DFT results

| crystal | space group | system | functional | result |
|---|---|---|---|---|
| MoP | P-6m2 | +1.5% biaxial strain in the (0001) plane | PBEsol | phonon-limited in-plane resistivity ρ_ab at 300 K 12.25 μΩ·cm; phonon-induced electrical resistivity in the c direction at 300 K 8.867 μΩ·cm; electron-phonon mass enhancement parameter λ 0.268; electron mean free path at 300 K 10.48 nm |
| GaSr5 | P4/mmm, no. 123 | in the unit cell of Ca5Ga | PBEsol | phonon-limited in-plane resistivity ρ_ab at 300 K 60.18 μΩ·cm; electron-phonon mass enhancement parameter λ 0.324; electron mean free path at 300 K 4.177 nm |
| AuCoSn4 | P4/mmm, no. 123 | - | r2SCAN | phonon-limited in-plane resistivity ρ_ab at 300 K 18.96 μΩ·cm; phonon-induced electrical resistivity in the c direction at 300 K 17.96 μΩ·cm; electron-phonon mass enhancement parameter λ 0.348; electron mean free path at 300 K 9.055 nm |
| CNTi2 | P63/mmc, no. 194 | - | PBEsol | phonon-limited in-plane resistivity ρ_ab at 300 K 25.84 μΩ·cm; phonon-induced electrical resistivity in the c direction at 300 K 37.94 μΩ·cm; electron-phonon mass enhancement parameter λ 0.554; electron mean free path at 300 K 4.112 nm |
| NiAs-type CuSn | P63/mmc, no. 194 | - | PBEsol | phonon-limited in-plane resistivity ρ_ab at 300 K 4.987 μΩ·cm; phonon-induced electrical resistivity in the c direction at 300 K 6.691 μΩ·cm; electron-phonon mass enhancement parameter λ 0.321; electron mean free path at 300 K 17.12 nm |
| Cu3W | P63/mmc, no. 194 | in the unit cell of WIr3 | r2SCAN | phonon-limited in-plane resistivity ρ_ab at 300 K 90.54 μΩ·cm; phonon-induced electrical resistivity in the c direction at 300 K 67.61 μΩ·cm; electron-phonon mass enhancement parameter λ 0.490; electron mean free path at 300 K 2.596 nm |
| Ta2RuAl3 | R-3m | on the lattice of Hf2RuAl3 | PBEsol | phonon-limited in-plane resistivity ρ_ab at 300 K 75.92 μΩ·cm; phonon-induced electrical resistivity in the c direction at 300 K 103.9 μΩ·cm; electron-phonon mass enhancement parameter λ 1.001; electron mean free path at 300 K 1.849 nm |
| niobium gallium carbide (Nb2GaC) | R3m, no. 160 | - | PBEsol | phonon-limited in-plane resistivity ρ_ab at 300 K 12.96 μΩ·cm; phonon-induced electrical resistivity in the c direction at 300 K 65.33 μΩ·cm; electron-phonon mass enhancement parameter λ 0.341; electron mean free path at 300 K 8.060 nm |
| ZrWIr6 | P4/mmm | on the lattice of TaWIr6 | PBEsol | phonon-limited in-plane resistivity ρ_ab at 300 K 8.239 μΩ·cm; phonon-induced electrical resistivity in the c direction at 300 K 8.118 μΩ·cm; electron-phonon mass enhancement parameter λ 0.222; electron mean free path at 300 K 17.94 nm |
| Pt2CdGa | P4/mmm | - | r2SCAN | phonon-limited in-plane resistivity ρ_ab at 300 K 7.378 μΩ·cm; phonon-induced electrical resistivity in the c direction at 300 K 5.818 μΩ·cm; electron-phonon mass enhancement parameter λ 0.279; electron mean free path at 300 K 22.90 nm |
| NScSnZr | P63mc, no. 186 | in the unit cell of ScTiSnN | r2SCAN | phonon-limited in-plane resistivity ρ_ab at 300 K 13.16 μΩ·cm; phonon-induced electrical resistivity in the c direction at 300 K 27.22 μΩ·cm; electron-phonon mass enhancement parameter λ 0.329; electron mean free path at 300 K 9.815 nm |
| As2HfSi2Zr | P4mm, no. 99 | in the unit cell of HfZrGe2As2 | PBEsol | phonon-limited in-plane resistivity ρ_ab at 300 K 16.04 μΩ·cm; phonon-induced electrical resistivity in the c direction at 300 K 72.44 μΩ·cm; electron-phonon mass enhancement parameter λ 0.459; electron mean free path at 300 K 7.701 nm |